First-principles data

formula; symmetry; case; method; (S²σ/τ)_max at T = 300 K [×10¹⁰ W/(m K² s)]; (S²σ/τ)_max at T = 600 K [×10¹⁰ W/(m K² s)]; (S²σ/τ)_max at T = 900 K [×10¹⁰ W/(m K² s)]
CsPb(CO3)F; P-6m2; electrons; r2SCAN with spin–orbit coupling; 6.7; 21; 38